DFT results

r²SCAN gives tantalum diarsenide (C2/m) a volume per atom of 18.1 A^3/atom.
PET-MAD-S 1.6 (machine-learned potential) predicts that As2 Ga4 N1 P1 (Pm) has a volume per atom of 19.0 A^3/atom.